First-principles data

- HfN in P63/mmc, uniaxial strain ε = +2.4% along [0001]: PBE min. optical phonon freq. at Γ (imag. as negative) 116.3 cm^-1
- Ca2TiMnO6 in P4/mmm: PET-OMat-S (machine-learned potential) (remark: not the ground state) min. optical phonon freq. at Γ (imag. as negative) -91.27 cm^-1
- V3Fe3Ga2C2 in P-4m2: MACE-MPA-0 (machine-learned potential) min. optical phonon freq. at Γ (imag. as negative) 72.34 cm^-1
- P, sheet, -0.8% uniaxial strain along a shortest lattice vector: PBEsol min. optical phonon freq. at Γ (imag. as negative) 115.1 cm^-1
- Nb3Ti2Si3 in P63/mcm: PET-OMAD-S (machine-learned potential) min. optical phonon freq. at Γ (imag. as negative) 66.08 cm^-1
- In3Al5N8 in Pm: r2SCAN min. optical phonon freq. at Γ (imag. as negative) 82.42 cm^-1, average ε∞ 5.168, n∞ (orientational average) 2.273
- rutile HfO2: PBE min. optical phonon freq. at Γ (imag. as negative) 94.03 cm^-1, average ε∞ 4.644, n∞ (orientational average) 2.155, birefringence n∥ − n⊥ relative to the optic axis 0.136 [measured: HfO2 (phase not stated): electronic permittivity 4 (refractive index squared), refractive index 1.95 (infrared)]
- YGaN2 in P-4m2: SevenNet-l3i5 (machine-learned potential) min. optical phonon freq. at Γ (imag. as negative) 158.4 cm^-1
- rock-salt AgCl, (111) biaxial strain, ε = -2%: PBE min. optical phonon freq. at Γ (imag. as negative) 91.79 cm^-1, average ε∞ 4.991, n∞ (orientational average) 2.234, birefringence n∥ − n⊥ relative to the optic axis 0.036 [measured: unstrained AgCl (Fm-3m): electronic permittivity 4 (square of refractive index); unstrained AgCl (cubic, Fm-3m): refractive index 2.071 (293 K)]
- PbSi5N8 in Pm: PET-OMAD-S (machine-learned potential) min. optical phonon freq. at Γ (imag. as negative) 71.82 cm^-1
- LiAg2Cd in Fm-3m, same cell size and shape as ScAg2Cd: PBEsol min. optical phonon freq. at Γ (imag. as negative) 70.93 cm^-1
- In2SbCl in Pmn21, uniaxial strain ε = +1% along [010]: PBEsol min. optical phonon freq. at Γ (imag. as negative) 10.32 cm^-1
- SrCa2F6 in I4/mmm: PET-MAD-S 1.6 (machine-learned potential) min. optical phonon freq. at Γ (imag. as negative) 104.8 cm^-1
- W2Mo5CrN8 in Pm: SevenNet-0 (machine-learned potential) min. optical phonon freq. at Γ (imag. as negative) 27.57 cm^-1
- WMoS4, nanosheet, under an in-plane biaxial strain of -1%: Stillinger-Weber (force field) min. optical phonon freq. at Γ (imag. as negative) 142.4 cm^-1
- AlN in F-43m, ε = +2% along [001], all other strain components zero: r2SCAN min. optical phonon freq. at Γ (imag. as negative) 641.4 cm^-1, average ε∞ 4.291, n∞ (orientational average) 2.071, birefringence n∥ − n⊥ relative to the optic axis -0.001 [measured: unstrained AlN (wurtzite, P63mc): refractive index 2.15 (300 K, infrared); unstrained AlN (zinc blende, F-43m): electronic permittivity 4.2]